Computed values

Task: estimate the r2SCAN+rVV10 result for InAlF6 [C2/m].
Answer: V/N 11.8 Å³/atom

Q: What does DFT-r2SCAN give for the 119Sn Mössbauer effect in cubic YCu4Sn [F-43m, no. 216]?
A: The Sn Mössbauer isomer shift with respect to CaSnO3 or SnO2 is 1.81 mm/s and the nuclear quadrupole splitting of Sn is 0.00 mm/s.

Task: estimate the r2SCAN+rVV10 result for orthorhombic AuAlTe2 [Pccm, no. 49].
Answer: average volume of gold atoms by Bader partitioning 31.3 Å³, average volume of aluminum atoms by Bader partitioning 8.4 Å³ and average volume of tellurium atoms by Bader partitioning 42.1 Å³

Task: estimate the DFT-r2SCAN result for tetragonal Hf2MnPt [P4/mmm, no. 123].
Answer: real dielectric function ε_1(633 nm) -4.0 and absorptive part ε_2 of the complex permittivity for 633 nm light 15

Q: What does DFT-r2SCAN give for tetragonal AgGa2S4 [P-42m, no. 111]?
A: The ρλ along the worst axis is 84.1 ×10⁻¹⁶ Ω m² and the current spin polarization is -23 %.

Q: What does DFT-r2SCAN give for orthorhombic CeRhAl [Pnma, no. 62]?
A: The magnetization is 0.14 T and the electron spin polarisation at ε_F is 37 %.

Q: What does DFT-r2SCAN give for orthorhombic CoRh2Pt5 [Fmmm, no. 69]?
A: The enthalpy of formation is -0.06 eV atom⁻¹.

Q: What does r2SCAN+rVV10 give for monoclinic TlIn5I6 [C2/m, no. 12]?
A: The enthalpy of formation is -0.50 eV atom⁻¹.

Q: What does DFT-r2SCAN give for CaMnNiAs2 [I-4m2]?
A: The As 4p orbital occupancy per atom is 4.2 and the centroid of the occupied As 4p PDOS (E_F = 0) is -3.75 eV.

Task: estimate the DFT-r2SCAN result for CuAsSe [Pbcn].
Answer: stiffness coefficient c44 18.9 GPa, stiffness coefficient c55 26.4 GPa and stiffness coefficient c66 28.7 GPa

Task: estimate the r2SCAN+rVV10 result for orthorhombic ZnScInSe3 [Cmcm, no. 63].
Answer: compression modulus 36 GPa

Q: What does DFT-r2SCAN give for ZrNb4Ru5 [P4/mmm]?
A: The net magnetic moment μ is 0.18 μB/atom.

Q: What does DFT-r2SCAN give for rhombohedral Ir2PdSn4 [R-3m, no. 166]?
A: The interband contribution to ε_2 at 3 eV is 15 and the interband contribution to ε_2 at 5 eV is 8.8.

Q: What does r2SCAN+rVV10 give for BaYCl5 [C2/c]?
A: The mean Bader effective charge Q_B of Ba is 1.65 e, the mean Bader effective charge Q_B of Y is 2.18 e and the mean Bader effective charge Q_B of Cl is -0.77 e.

Q: What does r2SCAN+rVV10 give for monoclinic Ca2AgScTe4 [P2/m, no. 10]?
A: The m_e* (DOS) is 1.1 m_e, the electron effective density of states (Nc) at 300 K is 3e+19 cm⁻³, the gap to the next-higher conduction band is 0.85 eV, the effective mass of a hole (m*_h) is 0.47 m_e, the m_h* (DOS) is 0.65 m_e and the N_v at 300 K is 1.3e+19 cm⁻³.

Task: estimate the r2SCAN+U result for monoclinic Ba3Mn2TaO9 [C2/m, no. 12].
Answer: stiffness coefficient c46 -11.4 GPa

Task: estimate the DFT-r2SCAN result for Sc3Nb2C4 [C2/m].
Answer: Sc 3d orbital occupancy per atom 1.7, Nb 4d orbital occupancy per atom 3.9, C 2p orbital occupancy per atom 3.3 and centroid of the occupied C 2p PDOS (E_F = 0) -2.73 eV

Task: estimate the DFT-r2SCAN result for tetragonal La2MgAu4Si3 [P-4m2, no. 115].
Answer: enthalpy of formation -0.72 eV atom⁻¹

Task: estimate the DFT-r2SCAN result for tetragonal VSiSb [P4/nmm, no. 129].
Answer: shear modulus 114 GPa, Young's modulus (Y) 269 GPa, Poisson's coefficient ν 0.17, theoretical density 6.81 g cm⁻³, incompressibility K 137 GPa and Ranganathan–Ostoja-Starzewski anisotropy index 0.10

Q: What does DFT-r2SCAN give for trigonal CsLa(SeO4)2 [P-3, no. 147]?
A: The V/N is 20.6 Å³/atom.

Task: estimate the r2SCAN+rVV10 result for triclinic C24H32FeN2O10 [P-1, no. 2].
Answer: iron site moment 3.55 μB

Q: What does r2SCAN+U+rVV10 give for monoclinic RbTlCo2Br6 [C2/c, no. 15]?
A: The principal EFG component V_zz at the Rb site is 3.50 ×10²¹ V/m², the asymmetry parameter η of the Rb EFG tensor is 0.32, the size of the Rb NMR quadrupolar coupling C_Q is 11.3 MHz, the highest nuclear quadrupole resonance frequency of rubidium is 5.75 MHz, the principal EFG component V_zz at the Tl site is -7.77 ×10²¹ V/m² and the asymmetry parameter η of the Tl EFG tensor is 0.36.

Task: estimate the r2SCAN+rVV10 result for C12H15F3N4O2Sn [P-1].
Answer: average volume of tin atoms by Bader partitioning 9.9 Å³, average volume of carbon atoms by Bader partitioning 9.0 Å³, average volume of oxygen atoms by Bader partitioning 16.6 Å³, average volume of nitrogen atoms by Bader partitioning 10.9 Å³, average volume of hydrogen atoms by Bader partitioning 5.9 Å³ and average volume of fluorine atoms by Bader partitioning 17.6 Å³

Task: estimate the DFT-r2SCAN result for orthorhombic Ba12Zn5In [Immm, no. 71].
Answer: closest Zn–Zn contact distance 2.50 Å, d_NN(Ba–Zn) 3.46 Å and d_NN(Ba–In) 3.71 Å